{"compound": "trigonal V3AuC2", "space_group": "P-3m1", "system": "non-spin-polarized", "method": "r2SCAN meta-GGA", "density [g/cm³]": 9.16, "cohesive energy [eV/atom]": 5.95, "states at Fermi level [per eV per atom]": 0.475}
{"compound": "monoclinic C4S6", "space_group": "P21/c", "method": "r²SCAN+rVV10", "density [g/cm³]": 2.10, "energy above competing phases [meV/atom]": 315, "cohesive energy [eV/atom]": 4.61}
{"compound": "hexagonal SmPd2Pb(10-12) slab", "space_group": "P63/mmc", "method": "r2SCAN meta-GGA", "work function [eV]": 3.66}
{"compound": "orthorhombic CaO3", "space_group": "Aea2", "method": "r2SCAN meta-GGA", "magnetic moment [μB per atom]": 0.00}
{"compound": "cubic MgTaIrZn", "space_group": "F-43m", "method": "r2SCAN meta-GGA", "bulk modulus [GPa]": 178}
{"compound": "cubic Ba2GaNbO6", "space_group": "Fm-3m", "system": "K_Ba center", "method": "the study of a defect (r²SCAN, against HSE06's band edges, with one trapped carrier's self-interaction removed)", "defect's formation energy in mid-gap, under the growth that favours it [eV]": 0.01}
{"compound": "cubic NdYMg6", "space_group": "P-43m", "method": "BEEF-vdW", "formation energy [eV per atom]": -0.02}
{"compound": "WB", "space_group": "Pnma", "system": "interstitial H", "method": "r2SCAN meta-GGA", "binding energy of one added H atom [eV]": -1.67, "volume that one added H atom takes up [Å³]": 2.6, "change of the cell's net moment with one H atom added [μB]": 0.00}
{"compound": "TaGaAs", "space_group": "P4/nmm", "method": "GGA-PBEsol", "density [g/cm³]": 10.89, "energy above competing phases [meV/atom]": 45, "states at Fermi level [per eV per atom]": 0.38}
{"compound": "trigonal Ga2AlSe3", "space_group": "P-3c1", "system": "H_i center", "method": "r²SCAN+rVV10, against HSE06's band edges", "defect's donor level, below the conduction-band bottom [eV]": 1.14, "defect's acceptor level, above the valence-band top [eV]": 0.83, "defect's deepest level, from the nearer band edge [eV]": 0.83, "formation energy of interstitial H⁺ at the valence-band top [eV]": 0.76}
{"compound": "orthorhombic yttrium orthoaluminate(100) slab", "space_group": "Pnma", "method": "r2SCAN meta-GGA", "surface energy [J/m²]": 1.81}
{"compound": "RbTaNb2O8", "space_group": "P2/c", "method": "r²SCAN+rVV10", "magnetic moment [μB per atom]": 0.00}
{"compound": "orthorhombic ZrSnSeS2", "space_group": "Pnma", "method": "HSE06 hybrid DFT", "theoretical least direct gap [eV]": 1.25}
{"compound": "hexagonal Mg4Zn3O7(10-10) slab", "space_group": "P63", "method": "r2SCAN meta-GGA", "surface energy [J/m²]": 1.32}
{"compound": "hexagonal ZrCoP", "space_group": "P-62m", "method": "r2SCAN meta-GGA", "shear modulus [GPa]": 93, "Young's modulus [GPa]": 239}
{"compound": "hexagonal Ba10V6O25", "space_group": "P-6", "method": "r2SCAN meta-GGA", "volume [Å³ per atom]": 18.3}